DFT results

Crystal & Space group & Method & Mean Bader basin volume (Li) [Å³] & Mean Bader basin volume (Tl) [Å³] & Mean Bader basin volume (In) [Å³] \\
\hline
Li6Tl3In & P21/m & DFT (r2SCAN) & 4.0 & 41.9 & 44.5 \\